DFT results

Within DFT (LDA), Sr₃Sn₂GeF₁₈ (Immm) (remark: doubtful: it includes the strain energy of another functional's geometry) is found to have an E_mix (ref. SrSnF₆ and SrGeF₆, both Fm3̄m) of 2.728 meV per atom.